formula & symmetry & system & method & result \\
\hline
AuPt$_9$Zr$_2$ & P4/mmm & - & DFT-r2SCAN & Zr-site V$_{zz}$ -0.64 ×10²¹ V/m²; Zr-site field-gradient asymmetry parameter 0.00; modulus of the zirconium nuclear quadrupole coupling e²Qq/h 2.74 MHz; highest Zr NQR frequency 0.821 MHz \\
InAgSeS & I2$_1$2$_1$2$_1$ & - & r²SCAN+rVV10 shifted to the HSE06 gap & refractive index for 589 nm light polarised parallel to the a-axis 2.80; real part of the refractive index for E ∥ b at 589 nm 2.85; real part of the refractive index for E ∥ c at 589 nm 2.71 \\
lithium titanium silicate & P4/nmm & - & DFT-HSE06 & calculated bandgap 5.25 eV \\
Rh$_6$SrGe$_3$Si & P-6m2 & - & DFT-r2SCAN & calculated bandgap 0.00 eV \\
Ga$_2$Ir$_2$Co$_2$FeMn & P-4m2 & - & DFT-r2SCAN & N(E$_F$) including spin-orbit coupling 0.30 per eV per atom \\
La4MnSe7 & Cm & - & r²SCAN+rVV10 & separation of the two highest valence bands in the VBM spin channel 0.06 eV \\
Ti$_2$NpNa$_3$S$_6$ & C2/m & - & DFT-r2SCAN & shortest Ti–S distance 2.53 Å; shortest Np–S distance 2.73 Å; shortest Na–S distance 2.75 Å \\
Sr$_7$HfB$_6$O$_{18}$ & R-3 & - & DFT-r2SCAN & average electron effective mass 0.72 m_e \\
orthorhombic Ni$_4$B$_3$ & - & - & DFT-r2SCAN & average QTAIM charge of Ni 0.18 e; average QTAIM charge of B -0.23 e \\
ZnCu$_2$SiTeSe$_3$ & Cm & - & DFT-r2SCAN & bulk modulus B$_0$ 67 GPa \\
CrHgSbCl$_6$ & P312 & 121Sb Mössbauer spectrum & r²SCAN+rVV10 & isomeric shift of Sb referred to InSb -10.70 mm/s; Sb Mössbauer quadrupole coupling constant e²qQ -1.06 mm/s; Sb-site V$_{zz}$ 2.41 ×10²¹ V/m²; Sb-site field-gradient asymmetry parameter 0.07 \\
RaSrMnWO6 & F-43m & - & r²SCAN+U & V/N 13.8 Å3/atom \\